DFT results

bare Ir(111), Cl atom (bonded to P; one of 3 alike) of intact adsorbed PCl3, coverage 0.98 per nm² by r²SCAN on r²SCAN+rVV10 geometries (remark: at best metastable, as a reacted form is lower) => Bader charge of Cl (ground state) -0.54 e, Bader charge of Cl (with the core hole, counting its charge) 0.03 e, adsorbate's gain of Bader electrons with the core hole (which overstates the charge transfer) 0.68
clean Pd(111) surface, Cl atom (in Cl3Si; bonded to Si; one of 2 alike) of reacted SiCl4 (split into Cl3Si (on Pd) and Cl (on Pd)), adsorbed at a surface density of 0.95 × 10¹⁴ per cm² by r²SCAN on r²SCAN+rVV10 geometries (remark: other products may be lower) => Bader charge of Cl (ground state) -0.69 e, Bader charge of Cl (with the core hole, counting its charge) -0.05 e, adsorbate's gain of Bader electrons with the core hole (which overstates the charge transfer) 0.61